Calculations on boron-assisted abstraction RhCl(PF3)2* + B* → Rh(PF3)2* + BCl* on Rh(211) precovered with 11.2 B per nm² (simulation cell of 1.78 nm² in the surface plane) with harmonic transition-state theory on RPBE//rev-vdW-DF2 (remark: the surface itself rearranges; a bond is so stretched that an adsorbate may be little more than its pieces; it may split as it lands; may be too fast, as any rise to the separated fragments isn't counted) yield a log10 of the forward rate constant in s⁻¹ (200 °C, per site at unit coverages) of 7.4, a log10 of the forward rate constant in s⁻¹ (300 °C, per site at unit coverages) of 8.4 and a log10 of the forward rate constant in s⁻¹ (400 °C, per site at unit coverages) of 9.1.
With harmonic transition-state theory on optB88-vdW//rev-vdW-DF2, we obtain for NH(ads) → H(ads) + N(ads) on Ru(10-15) at 8.9 nm⁻² NH precoverage (simulation cell of 1.35 nm² in the surface plane) (remark: the same calculation in rev-vdW-DF2 missed its lab check on clean surfaces' barriers; the layer rearranges into a higher form than its reference, and a lower one may exist) a log10 of the forward rate constant in s⁻¹ (200 °C) of 4.6, a log10 of the forward rate constant in s⁻¹ (300 °C) of 6.2, a log10 of the forward rate constant in s⁻¹ (400 °C) of 7.3 and a log10 of the backward rate constant in s⁻¹ (300 °C, per site at unit coverages) of 5.5.
Calculations on the reaction SiCl2OCH(CH3)2* → CH3CH(CH3)O* + SiCl2* on Si/Ti-terminated C54-TiSi2(131) (axes a < b < c) with harmonic transition-state theory on RPBE//rev-vdW-DF2 (remark: the saddle has no imaginary mode on a rigid slab; the barrier may be too low, as DFT didn't follow the whole path) yield a log10 of the forward rate constant in s⁻¹ (200 °C) of 8.0, a log10 of the forward rate constant in s⁻¹ (300 °C) of 8.9, a log10 of the forward rate constant in s⁻¹ (400 °C) of 9.5 and a log10 of the backward rate constant in s⁻¹ (300 °C, per site at unit coverages) of 1.5.
With harmonic transition-state theory on RPBE//rev-vdW-DF2, we obtain for N(CH3)2* + SiH3* formation from SiH3N(CH3)2* on the (210) plane of HfSi with a terminating Si layer (unit cell edges b < c < a) a log10 of the forward rate constant in s⁻¹ (200 °C) of 6.5, a log10 of the forward rate constant in s⁻¹ (300 °C) of 7.6, a log10 of the forward rate constant in s⁻¹ (400 °C) of 8.4, a log10 of the backward rate constant in s⁻¹ (300 °C, per site at unit coverages) of 5.6 and a log10 of the reaction probability per collision from the gas (300 °C) of -6.2.
Calculations on the reaction Si3H8* → SiH3SiH2* + SiH3* on Si-terminated PtSi(011) (axes b < a < c) precovered with 15.8 Si per nm² (simulation cell of 1.58 nm² in the surface plane) with harmonic transition-state theory on RPBE//rev-vdW-DF2 (remark: the search may have missed a lower arrangement of the layer; the reactant is unbound in this method, so this means little) yield a log10 of the forward rate constant in s⁻¹ (200 °C) of 0.2, a log10 of the forward rate constant in s⁻¹ (300 °C) of 2.3 and a log10 of the forward rate constant in s⁻¹ (400 °C) of 3.8.
Calculations on Ir(c-CCHCHCHCH)(C2H4)2* → Ir(C2H4)2* + c-CCHCHCHCH* on Ir(111) with harmonic transition-state theory on rev-vdW-DF2 (remark: this method missed its lab check on barriers; an adsorbate's ring lies on the surface, and has nearly left its metal; the saddle has no imaginary mode on a rigid slab; the saddle is mainly another motion than the bond's breaking) yield a log10 of the forward rate constant in s⁻¹ (200 °C) of 5.3, a log10 of the forward rate constant in s⁻¹ (300 °C) of 6.8 and a log10 of the forward rate constant in s⁻¹ (400 °C) of 7.8.
Calculations on cyclo[CCHCHCHCH]* → cyclo[CCCHCHCH]* + H* on Al/Cu-terminated θ-CuAl2(101) with harmonic transition-state theory on RPBE//rev-vdW-DF2 yield a log10 of the forward rate constant in s⁻¹ (200 °C) of 0.1, a log10 of the forward rate constant in s⁻¹ (300 °C) of 2.4, a log10 of the forward rate constant in s⁻¹ (400 °C) of 4.0 and a log10 of the backward rate constant in s⁻¹ (300 °C, per site at unit coverages) of 4.6.
With harmonic transition-state theory on r²SCAN+rVV10//rev-vdW-DF2, we obtain for the reaction Hf(N(CH3)2)4(NH3)* → Hf(N(CH3)2)3(NH3)* + N(CH3)2* on Hf/N-terminated HfN(100) (remark: the same calculation in rev-vdW-DF2 missed its lab check on barriers) a log10 of the forward rate constant in s⁻¹ (200 °C) of 6.0, a log10 of the forward rate constant in s⁻¹ (300 °C) of 7.3, a log10 of the forward rate constant in s⁻¹ (400 °C) of 8.2 and a log10 of the backward rate constant in s⁻¹ (300 °C, per site at unit coverages) of -0.3.